Simulation summary

When the wet-etch reaction in which aqueous OH⁻ breaks the Si-Si bond of silicon modeled as a SiH₂(SiH₃)-SiH₃ cluster (associative path, 1 extra explicit water, 1 M etchant) is calculated with ωB97M-V/C-PCM//B3LYP-D4 (remark: this method missed its lab check; the vibrations don't confirm a saddle; with so few waters the separated reactants lie too high, so the etchant seems too reactive), the Gibbs energy of the first transition state relative to the separated reactants (Si-O forms, 25 °C) is 20.7 kJ/mol.
We ran HSE06 on a N interstitial defect in β-SiC (net spin moment: 0 μB for charge +1, 1 μB for charge 0) (remark: the spin is unsure; such values missed their lab check) and found that its emission width at 0 K (electron capture at charge +1) is 0.47 eV and its emission width at 0 K (hole capture at charge 0) is 0.40 eV.
When an O atom (bonded to 2 In and 2 Zn; 3.75 Å from the defect) at an O vacancy with one H 2.6 Å away (charge -1; as H on metal; the missing O was bonded to 3 In; the metals nearest to the vacant site are In at 1.7 Å, In at 1.8 Å, In at 2.3 Å, In at 3.1 Å and Ga at 3.4 Å) in amorphous oxide with a metal composition of In:Ga:Zn = 2:1:1 is calculated with HSE06 on r2SCAN geometries (remark: such values missed their lab check; a learned potential made the glass; it may ionize in a larger cell; metals trap two of the electrons, and in HSE06 such forms are almost never as stable as charge +1), the quadrupole coupling C_Q of ¹⁷O is 1.01 MHz.
We ran RPBE on r2SCAN+rVV10 geometries on Sc (single atom) / free-standing pristine 1L 1H-MoTe₂ (remark: the same calculation in r2SCAN+rVV10 missed its lab check; at its deepest site the atom has taken the place of one Mo, which it pushed off) and found that its binding energy (at its deepest site, against the free atom, positive if bound) is 2.73 eV.